4H-SiC:Mg (P63mc, 1.56% of Si sites, [Mg] = 7.6×10²⁰ cm⁻³) (uncharged dopants in a regular array, each on a quasi-cubic site next to 4 carbon atoms, r2SCAN lattice as before doping, 3m symmetry at the dopant, SOC ignored) was studied in HSE06 on r2SCAN geometries (remark: not checked against measurements; another form is close in energy, and other methods may prefer it), where its fraction of the conduction band edge state on magnesium equals 0.3 % and its conduction band edge spin splitting (minority minus majority) equals 0.004 eV.